Q: What does G0W0@ωB97X-D3(BJ)//ωB97X-D3(BJ) give for gaseous Fe(CO)2(NO)2 (name: dicarbonyldinitrosyliron) (remark: not checked against measurements; spin-contaminated)?
A: The binding energy of occupied level 7 (counted from the highest, with levels of like energy grouped) is 9.9 eV, the binding energy of occupied level 8 (counted from the highest, with levels of like energy grouped) is 10.3 eV, the binding energy of occupied level 9 (counted from the highest, with levels of like energy grouped) is 10.8 eV, the binding energy of occupied level 10 (counted from the highest, with levels of like energy grouped) is 15.2 eV, the binding energy of occupied level 11 (counted from the highest, with levels of like energy grouped) is 15.3 eV and the binding energy of occupied level 12 (counted from the highest, with levels of like energy grouped) is 15.4 eV.

Task: estimate the TASK result for H_i near the Si3N4/Al0.25Ga0.75N interfaces (polar faces of Al0.25Ga0.75N) (z = 2.0 Å into the Al0.25Ga0.75N from interface 2, Al0.25Ga0.75N N face (000-1) against Si3N4, coordination 1 N (q = +1) and 3 Al (q = -1)) (remark: one site in one model; shallow levels aren't counted).
Answer: stable charge with the Fermi level at the VBM of Al0.25Ga0.75N 1 e and stable charge with the Fermi level at the CBM of Al0.25Ga0.75N -1 e